First-principles data

## tetragonal YFe4Sn6 [I-42m], (001) surface plane, 9.4 Å thick film
DFT-PBEsol results
work function: 4.56 eV

## Heusler ScPd2Al, (110) surface plane, 6.7 Å thick film
DFT-PBEsol results
work function: 4.12 eV

## tetragonal Co3Pt5 [P4/mmm], (110) surface plane, 3.8 Å thick film
BEEF-vdW results
work function: 5.52 eV

## Zr2TiCu, slab model of the (110) surface, ca. 11 Å thick
optB88-vdW results
work function: 4.06 eV